Q: What does r²SCAN+rVV10 give for a (100) slab of NiAgIn2 in Imm2 (8.8 Å thick film)?
A: The density of states within about 0.2 eV of the Fermi level is 0.420 states/eV per atom.

Q: What does BEEF-vdW give for LaGa3 in C2/m?
A: The density of states within about 0.2 eV of the Fermi level is 0.268 states/eV per atom.

Q: What does r2SCAN give for BaCuBi in I4_1md?
A: The density of states within about 0.2 eV of the Fermi level is 0.085 states/eV per atom.

Task: estimate the r2SCAN result for rutile VO2.
Answer: density of states within about 0.2 eV of the Fermi level 0.458 states/eV per atom, spin polarisation near the Fermi level 100 % and largest spin moment on one atom 1.118 μB

Task: estimate the PBEsol result for a slab cut parallel to the (10-10) plane of Zr3Ir2PdAl3 (film thickness ~12 Å, plane indexed on the ordered lattice, Ta replacing the outermost Zr atoms).
Answer: density of states within about 0.2 eV of the Fermi level 0.669 states/eV per atom

Task: estimate the PBEsol result for a (10-10) slab of Ti3Ni3GeSi2 in P-62m (10.5 Å thick film).
Answer: density of states within about 0.2 eV of the Fermi level 0.764 states/eV per atom

Q: What does r2SCAN give for Y2Ni2Te in P-6m2?
A: The density of states within about 0.2 eV of the Fermi level is 1.085 states/eV per atom.

Task: estimate the HSE06 result for a (001) slab of Co8Cu in I4/mmm (7.0 Å thick film) (remark: doubtful: the cells may be in different spin or electronic states, so their differences needn't come from the stated change).
Answer: density of states within about 0.2 eV of the Fermi level 0.171 states/eV per atom, spin polarisation near the Fermi level 26.82 % and largest spin moment on one atom 2.288 μB

Q: What does vdW-DF2 give for the (110) surface of YSc2Cu in Cmcm (4.2 Å film)?
A: The density of states within about 0.2 eV of the Fermi level is 1.472 states/eV per atom.

Q: What does HSE06 give for a (10-10) slab of CoAg2Cu3 in P-3m1 (9.2 Å thick film) (remark: doubtful: the cells may be in different spin or electronic states, so their differences needn't come from the stated change)?
A: The density of states within about 0.2 eV of the Fermi level is 0.270 states/eV per atom, the spin polarisation near the Fermi level is -2.45 % and the largest spin moment on one atom is 2.215 μB.

Task: estimate the PBEsol result for a (100) slab of PdAu2Al6 in Immm (8.5 Å thick film).
Answer: density of states within about 0.2 eV of the Fermi level 0.454 states/eV per atom

Task: estimate the LDA result for a (100) slab of BaZnAlSi2 in I-4m2 (6.7 Å thick film).
Answer: density of states within about 0.2 eV of the Fermi level 0.529 states/eV per atom

Task: estimate the r2SCAN result for a slab cut parallel to the (110) plane of Zr2TaFe (roughly 9 Å in thickness, outermost Fe sites occupied by Co).
Answer: density of states within about 0.2 eV of the Fermi level 0.786 states/eV per atom

Task: estimate the PBEsol result for a (100) slab of Au2SnBi in Pmmn (4.4 Å thick film).
Answer: density of states within about 0.2 eV of the Fermi level 0.466 states/eV per atom

Task: estimate the PBEsol result for a (0001) slab of Fe3Ir in R-3m (3.4 Å thick film).
Answer: density of states within about 0.2 eV of the Fermi level 1.187 states/eV per atom, spin polarisation near the Fermi level -30.02 % and largest spin moment on one atom 2.948 μB

Q: What does HISS give for a (010) slab of Pd4Cu3In2 in C2/m (4.0 Å thick film)?
A: The density of states within about 0.2 eV of the Fermi level is 0.379 states/eV per atom.

Task: estimate the LDA result for Ni3Al2 in Fdd2.
Answer: density of states within about 0.2 eV of the Fermi level 0.550 states/eV per atom

Task: estimate the r2SCAN result for a (11-20) slab of Ti2GeN in R-3m (6.0 Å thick film).
Answer: density of states within about 0.2 eV of the Fermi level 0.608 states/eV per atom

Q: What does r²SCAN+D3(BJ) give for CaMg3Zn in P21/m?
A: The density of states within about 0.2 eV of the Fermi level is 0.477 states/eV per atom.

Q: What does HSE06 give for a (311) slab of Te in Pm-3m (10.5 Å thick film)?
A: The density of states within about 0.2 eV of the Fermi level is 0.379 states/eV per atom.

Task: estimate the LDA result for a (100) slab of NpAsS in P4/nmm (5.7 Å thick film).
Answer: density of states within about 0.2 eV of the Fermi level 2.433 states/eV per atom, spin polarisation near the Fermi level 98.33 % and largest spin moment on one atom 3.158 μB

Q: What does SG4 give for Ta2W3 in R-3m?
A: The density of states within about 0.2 eV of the Fermi level is 0.415 states/eV per atom.

Q: What does BLYP give for a (11-20) slab of NiSnSb2 in P3m1 (8.2 Å thick film)?
A: The density of states within about 0.2 eV of the Fermi level is 0.554 states/eV per atom.

Task: estimate the TASK result for a (010) slab of Mg2Y3Au3In in Amm2 (19.5 Å thick film).
Answer: density of states within about 0.2 eV of the Fermi level 0.690 states/eV per atom

Q: What does r²SCAN+rVV10 give for a (10-11) slab of ScCr6Ge6 in P6/mmm (11.5 Å thick film) (remark: doubtful: the cells may be in different spin or electronic states, so their differences needn't come from the stated change)?
A: The density of states within about 0.2 eV of the Fermi level is 0.718 states/eV per atom.

Q: What does r2SCAN give for a (100) slab of ScHfCu in P4/nmm (6.3 Å thick film)?
A: The density of states within about 0.2 eV of the Fermi level is 1.177 states/eV per atom.

Task: estimate the PBEsol result for a (001) slab of Y3Co in Pnma (15.4 Å thick film).
Answer: density of states within about 0.2 eV of the Fermi level 1.304 states/eV per atom

Task: estimate the r2SCAN result for the (010) surface of PdAuAg4 in C2/m (8.1 Å film).
Answer: density of states within about 0.2 eV of the Fermi level 0.253 states/eV per atom

Task: estimate the TASK result for a (10-10) slab of Hf3Pd2In3 in P-62m (19.3 Å thick film).
Answer: density of states within about 0.2 eV of the Fermi level 0.527 states/eV per atom

Q: What does PBEsol give for a slab cut parallel to the (010) plane of Hf3Ti2In (thickness ≈ 13 Å, indexed as {110} in the underlying tetragonal cell)?
A: The density of states within about 0.2 eV of the Fermi level is 1.571 states/eV per atom.

Task: estimate the PBEsol result for a slab cut parallel to the (110) plane of ScPtAgIn (~12 Å thick) (remark: doubtful).
Answer: density of states within about 0.2 eV of the Fermi level 0.506 states/eV per atom

Task: estimate the HSE06 result for a (010) slab of AgGa2Al3 in C2/m (8.7 Å thick film) (remark: doubtful).
Answer: density of states within about 0.2 eV of the Fermi level 0.239 states/eV per atom